r²SCAN gives an O atom (bonded to 1 In, 1 Ga and 1 Zn; 2.23 Å from the defect) at an O vacancy holding one H (charge -1; as H on metal; the missing O was bonded to 1 In, 1 Ga and 1 Zn; nearest metals Ga at 1.4 Å, In at 1.7 Å, Zn at 2.2 Å, Zn at 3.3 Å and In at 3.5 Å) in amorphous InGaZnO4 (remark: not checked against measurements; a learned potential made the glass; metals trap two of the electrons, and in HSE06 such forms are almost never as stable as charge +1; without the cell's charged background, about 0.2 eV higher per unit of positive charge; with the core hole its sign may differ) an initial-state O 1s core-level shift (CLS) from the mean O binding energy in the defect-free film of -0.65 eV and an initial-state O 1s core-level binding energy shift relative to the same atom in the defect-free structure of -0.20 eV.